| crystal | symmetry | theory | result |
|---|---|---|---|
| Li2PbUBr8 | P-1 | r2SCAN+U shifted to the HSE06 gap | refractive index at long wavelengths 1.87; electronic permittivity 3.50; refractive index at 589 nm 1.92; birefringence at long wavelengths 0.086; birefringence at 589 nm 0.103; Abbe number 21 |
| FeLuO₆Sr₂ | Fm-3m, no. 225 | r2SCAN+U | volume 12.6 Å³ per atom |
| Ba4CaCu2Cr4F28 | C2 | r2SCAN+U | bulk modulus 49 GPa |
| La2MgRh4P3 | P-4m2 | DFT (r2SCAN) | energy of formation -1.11 eV per atom |
| CsPbHgBr3 | C2/m | r2SCAN+rVV10 | mean Bader basin volume (Cs) 37.4 Å³; mean Bader basin volume (Pb) 25.2 Å³; mean Bader basin volume (Hg) 37.8 Å³; mean Bader basin volume (Br) 37.7 Å³ |
| C₁₃H₁₀BF₂N₃ | Cc, no. 9 | r2SCAN + SOC | r2SCAN gap with the coupling 1.87 eV |
| IrSc₂Zr | Cmcm, no. 63 | DFT (r2SCAN) | field gradient Vzz (Sc) -2.36 ×10²¹ V/m²; field gradient's asymmetry (Sc) 0.71; quadrupole coupling size (Sc) 12.5 MHz; highest NQR line (Sc) 2.54 MHz; field gradient Vzz (Zr) -8.55 ×10²¹ V/m²; field gradient's asymmetry (Zr) 0.97 |
| As₂CuLa₂MnO₂ | P-4m2, no. 115 | hybrid DFT (HSE06) | computed gap of one spin 1.99 eV |
| MgTeO₃·6H₂O | R3, no. 146 | r2SCAN+rVV10 | nearest neighbours (H–O) 0.98 Å; nearest neighbours (Te–O) 1.87 Å; nearest neighbours (Mg–O) 2.06 Å |
| AuBa₃Zn | P2₁/m, no. 11 | DFT (r2SCAN) | computed band gap 0.00 eV |
| Y3In3ZrSe8 | R-3m | r2SCAN+rVV10 | bulk modulus 37 GPa |
| La2AgSn | P21/m | DFT (r2SCAN) | energy of formation -0.61 eV per atom |